Computed values

DFT-PBE gives La3Al2Si2O5 (Cmmm) a mass density of 5.87 g/cm^3, an energy relative to competing phases of 114 meV atom⁻¹, a cohesive energy of the solid of 6.06 eV/atom and an electronic DOS g(E_F) of 0.16 per eV per atom. DFT-r2SCAN predicts that Ba3WB2O9 (Cm) has a rigidity modulus of 31 GPa and a modulus of elasticity in tension of 80 GPa. r²SCAN+rVV10 gives K3SiCl6 (C2/m) a cell volume per atom of 31.2 Å^3/atom. DFT-PBE gives Ta4VB4 (Cmmm) a cell volume per atom of 11.6 Å^3/atom.